Crystal & Space group & Theory & Compression modulus [GPa] \\
\hline
IrRh3P4S4 & R3 & GGA-PBEsol & 192 \\